{"compound": "hydroxylated wurtzite ZnO(0001), with 5.6 bridging OH per nm²", "system": "surface Zn atom (bonded to 3 O, and to O of the adsorbate; 1.4 Å below the adsorbate-free surface's top heavy atom) beside intact adsorbed iPrOH, coverage 0.92 per nm²", "method": "HSE06 ΔSCF on r²SCAN+rVV10 geometries", "remark": "the slab has an unscreened polarization field; the slab's own field lowers the top's lines by roughly 0.2 eV against the substrate's; at best metastable, as a reacted form is lower; a bond of the surface opens", "ΔBE(Zn 2p3/2) vs. the substrate peak [eV]": 0.20}